DFT results

Crystal	Symmetry	System	Functional	d(Al–N) of the most stretched bond at tensile strain ε = 12.5% [Å]	d(Al–N) of the most stretched bond at tensile strain ε = 14.2% [Å]	d(Al–N) of the most stretched bond at tensile strain ε = 14.7% [Å]	d(Al–N) of the most stretched bond at tensile strain ε = 15% [Å]	d(Al–N) of the most stretched bond at tensile strain ε = 15.3% [Å]
AlN	P63mc, hexagonal	ordered alloy formed by replacing 1 out of every 8 Al atoms with Mg, wurtzite-type, uncharged Al7MgN8 cell in space group P3m1, [0001] tensile loading with all other stresses relaxed to zero	r²SCAN	2.169	2.301	2.341	2.364	2.466